formula  symmetry  case  functional  remark  result
(100) face of Si₀.₅Ge₀.₅ with a dimer reconstruction of 2×1 periodicity and one chemisorbed chlorine per dimer atom  -  one impact of a neutral 25 eV Ne atom, incident along the surface normal, aim point 0.1 Å from the topmost Si, trajectory 0.64 Å from Cl (1.9 Å above the top) and 0.10 Å from a top Si, T = 0 K, depth measured down from the topmost host atom (negative above)  r2SCAN molecular dynamics  one trajectory, not a mean  instantaneous penetration depth of the projectile at 29.4 fs -2.56 angstrom; instantaneous penetration depth of the projectile at 38.6 fs -2.49 angstrom; instantaneous penetration depth of the projectile at 64.1 fs -2.99 angstrom; instantaneous penetration depth of the projectile at 87.1 fs -3.59 angstrom; instantaneous penetration depth of the projectile at 99 fs -3.96 angstrom; instantaneous penetration depth of the projectile at 122.6 fs -4.75 angstrom
excess Mg atom in non-crystalline Y₂O₃  -  charge state q = 0, lowest-energy site per supercell, averaged over supercells  HSE06 on r2SCAN geometries  not checked against measurements; a learned potential made the glass; charge or spin leaves the guest in some cells  solution energy referenced to the isolated Mg atom -1.02 eV
monoclinic zirconia  -  Si_{Zr}-Ti_{Zr}, charge +1, spin 1/2, about C1 symmetry, nucleus: Zr with 7 O at 2.02 to 2.46 Å, 2.12 Å from the atom with the most spin  HSE06  a lower, rearranged state exists; the isotropic part is numerically unsure by about 3 MHz; the isotropic part lacks core polarization  isotropic ⁹¹Zr HFCC 13.0 MHz
RhAl  Pm-3m  Br trapped at a vacancy of Rh, Br next to 8 Al and 6 Rh  r²SCAN  rough, from a coarse k-mesh  defect relaxation volume 11.3 Å3
h-BN  P63/mmc  Mg on B's site next to Si on B's site, at the measured lattice, charge +1, spin 1/2, about C1 symmetry, nucleus: Si with 4 N at 1.63 to 1.99 Å, part of the defect, 4.05 Å from the atom with the most spin  HSE06  the isotropic part lacks core polarization  ²⁹Si HFC Axx (principal value of smallest magnitude) -6.94 MHz; median-magnitude eigenvalue of A(²⁹Si) -7.21 MHz; largest-magnitude principal value of the ²⁹Si hyperfine tensor -14.2 MHz
Al_Hf at the 180° domain wall on (010) in polar orthorhombic HfO₂ (space group Pca2_1)  -  tetragonal-preserving, in-register wall, -2% biaxial strain normal to the polar direction, q=-1, defect at (0, 0, 0) in non-polar parent coordinates, wall area per defect 52 Å², wall migration with each O confined to its cation tetrahedron  LDA on r2SCAN+rVV10 geometries  not checked against measurements; the wall slides freely from some places; a well on the path isn't counted; uncorrected for its images' field, which can attract the wall  Ea for domain-wall motion past the defect (overall, easy direction) 0.373 eV; overall migration barrier of the domain wall past the defect in the harder direction 0.380 eV
4H-silicon carbide  -  B_{Si}-Mg_{Si}, Si_k–Si_k site pair, M(q = 0) = 3 μ_B, M(q = -1) = 2 μ_B, with the q = -1 state metastable  DD-r2SCAN  the spin is unsure; such values missed their lab check  vertical transition energy for radiative electron capture, initial charge state 0 2.38 eV; E_abs for electron photoemission to the conduction band from q = -1 (vertical) 2.99 eV; Eem for hole capture at q = -1 (vertical, if radiative) 0.51 eV; vertical optical ionization energy, hole to the valence band, initial charge state 0 1.13 eV
non-crystalline Si₂N₂O with functional groups at areal densities of 1.7 nm⁻² (NH₂), 3.4 nm⁻² (OH) and 3.4 nm⁻² (NH)  -  etch step (*NH)2(*O)Si(OH) + HF(g) → (*NH)2SiF(OH) + *OH (HF breaking the Si-O back bond, with a neighbouring group of the surface as the proton's relay), cleavage of the 1.66 Å bond of the Si initially coordinated by O at 1.62 and 1.66 Å and N at 1.70 and 1.73 Å, cell area 1.18 nm²  HSE06-D3(BJ)//r2SCAN+rVV10  r2SCAN+rVV10 missed its lab check on barriers; a higher saddle may lie on the way; its edge-sharing tetrahedra may be unusually reactive; one patch of a glass that a learned potential made; one site of one small amorphous model; the saddle covers only a later part of the step; the surface is metastable, as it has a lower form  activation barrier relative to the adsorbed reactants 2.75 eV
Ru(0001), with a quarter layer of O in hcp hollows (2×2)  -  surface O atom (bonded to 3 Ru, and to Hf of the adsorbate; 0.1 Å above the adsorbate-free surface's top heavy atom) beside intact adsorbed Hf(OtBu)4, coverage 0.57 per nm²  RPBE ΔSCF on r2SCAN+rVV10 geometries  its lab check passed, but had no case like this; a bond of the surface opens  binding energy of the O 1s photoemission line (zero at the Fermi level, calibrated using one measured line) 530.61 eV
C/Ir(110) (single adatom)  -  -  RPBE  the same calculation in r2SCAN+rVV10 missed its lab check on barriers  adatom migration barrier for hopping in the most favorable direction 0.899 eV
rhombohedral lanthanum aluminate  -  B_{La}  r²SCAN  -  Q_Bader(B), q = 0 2.39 e; Q_Bader(B), q = -2 0.86 e
the aqueous cleavage of the Si-N bond of Si(NHSiH3)(NH2)2-NH2 (a cluster model of silicon nitride) by F⁻ with NH4⁺  -  3 further explicit waters, etchant at 1 mol/L, its parts already together, associative path  ωB97M-V/C-PCM//B3LYP-D4  this method missed its lab check; ωB97M-V's Si-N barriers are far below those from measured etch rates  Gibbs energy of activation at 25 °C taken as the largest increase from the reactants or any preceding minimum 43.5 kJ/mol; base-10 logarithm of the per-bond Eyring rate in s⁻¹ at 25 °C and a pre-associated etchant concentration of 1 mol L⁻¹ 5.2
TiSi₂O₆ in non-crystalline form  -  one CO molecule, at one cell's bottleneck, in a ring of 3 Ti, 3 Si and 6 O atoms, centred 2.06 Å from the nearest atom of the undisturbed glass, closest contact C to O 2.52 Å  r2SCAN on r2SCAN+rVV10 geometries  not checked against measurements; a learned potential made the glass  permeation barrier (highest point on the lowest-barrier path through the glass, relative to the free gas) 1.26 eV; Ea for diffusion (highest transition state on the easiest route through the glass vs. the most stable site) 1.34 eV
cubic strontium titanate  -  Ag_{Ti}  DD-RSH-CAM  a further charge may be stable  maximum stable charge state 1 e; lowest stable net charge -3 e
extra oxygen atom in an interstitial position near the boundary between SiO₂ (amorphous) and MoS₂ (monolayer)  -  7.8 Å into amorphous SiO₂ from interface 2, bonded to 1 O + 1 Si at charge 0 and to 2 Si at charge -2  HISS  one site in one model; shallow levels aren't counted  stable charge q (EF at the ML MoS₂ VBM) 0.00 e; equilibrium charge state (EF at the 1L-MoS₂ CBM) -2 e
cubic rocksalt (B1) Al₀.₇₅Sc₀.₂₅N with calcium and hafnium substituting 8.33% and 8.33% of the cations, respectively  -  fully relaxed, single Al₂₈Sc₁₂Hf₄Ca₄N₄₈ SQS  LDA  the same calculation in r2SCAN+rVV10 missed its lab check  ΔE relative to wurtzite 6.8 meV per formula unit